Simulation summary

Formula & Space group & Case & Method & Remark & Result \\
\hline
MoTiSe$_4$ & #187 & - & GFN1-xTB (tight binding) & doubtful: it relaxed to a cell whose proportions differ from the given one's by over 8% & mean density of states in a window of roughly ±0.4 eV centred on E$_F$ 0.632 states/eV per atom \\
Ru$_3$Ta(111) & #221 & 4.5 Å slab & DFT (PBEsol) & - & work function φ 4.80 eV \\
AlGaAs2 & P4/mmm & - & PET-MAD-S 1.6 (machine-learned potential) & - & average volume per atom 18.6 Å^3/atom \\
V$_5$B$_2$Si & #69 & Hf$_\text{V}$ center (3-fold site), 1 in every 20 substituted & optB88-vdW & doubtful: it includes the strain energy of another functional's geometry & ΔE$_{sub}$ 0.87 eV \\
RbYS2 & R-3m & (11-20) surface, 4.1 Å film & r2SCAN meta-GGA & - & E$_{vac}$ − E$_{CBM}$ 1.93 eV \\
TiHfMg$_4$O$_8$ & #17 & V$_\text{O}^{×}$ center (site 2 of 4), vs. pure elements, 28 atoms/cell & SevenNet-0+D3(BJ) (machine-learned potential) & - & energy of formation 7.11 eV \\
NiAs-type chromium antimonide(11$\bar{2}$0) & - & 4.0 Å slab & DFT (PBE) & - & mean density of states in a window of roughly ±0.4 eV centred on E$_F$ 0.513 states/eV per atom; spin polarisation in the vicinity of the Fermi level 66.03 %; largest on-site spin moment 3.160 μB \\
wurtzite zinc sulphide(11$\bar{2}$0) & - & 5.7 Å slab & DFT (PBE) & doubtful: it includes the strain energy of another functional's geometry & surface energy σ 0.50 J/m2 \\
MoW$_2$N$_3$ & #156 & - & RPBE & - & mean density of states in a window of roughly ±0.4 eV centred on E$_F$ 0.685 states/eV per atom \\
InGaBAlP$_4$ & #6 & - & PBEsol0 & - & calculated VBM–CBM gap 1.98 eV \\
Re$_2$YSiC & #63 & - & DFT (PBE) & - & mean density of states in a window of roughly ±0.4 eV centred on E$_F$ 0.506 states/eV per atom \\
AuLiGa & F-43m & (110) surface, 19.1 Å film & r2SCAN meta-GGA & - & mean density of states in a window of roughly ±0.2 eV centred on E$_F$ 0.391 states/eV per atom \\